According to revPBE, CuAu-I ordered InGaAs2 in P-4m2 has a frequency of the lowest Γ-point optical mode (negative values denote imaginary frequencies) of 60.77 cm⁻¹.
At the PET-OMat-S+D3(BJ) (machine-learned potential) level, Al₃PAs₂ in P6₃mc, #186 shows a frequency of the lowest Γ-point optical mode (negative values denote imaginary frequencies) of 45.15 cm⁻¹.
According to MACE-MPA-0 (machine-learned potential), antiperovskite PbCa₃O in Pm3̄m, #221 (-1% axial strain in the [110] direction) has a frequency of the lowest Γ-point optical mode (negative values denote imaginary frequencies) of 81.37 cm⁻¹.
According to PBE+D3(BJ), beta-GaSe in P63/mmc has a frequency of the lowest Γ-point optical mode (negative values denote imaginary frequencies) of 20.75 cm⁻¹.
At the vdW-DF-cx level, NiCuZn2 in Pmmm (-2.4% biaxial strain in the (010) plane) shows a frequency of the lowest Γ-point optical mode (negative values denote imaginary frequencies) of 123.1 cm⁻¹.
At the PET-OMat-S+D3(BJ) (machine-learned potential) level, Ga2SeS in P63mc shows a frequency of the lowest Γ-point optical mode (negative values denote imaginary frequencies) of 19.82 cm⁻¹.
At the GFN1-xTB (tight binding) level, AlGa₅As₆ in Cm, #8 shows a frequency of the lowest Γ-point optical mode (negative values denote imaginary frequencies) of 45.29 cm⁻¹.
At the DFT-PBEsol level, HfGe₂SiO₈ in Cmmm, #65 shows a frequency of the lowest Γ-point optical mode (negative values denote imaginary frequencies) of 61.06 cm⁻¹, an average electronic part of the relative permittivity of 4.384 and a n∞ (orientational average) of 2.094.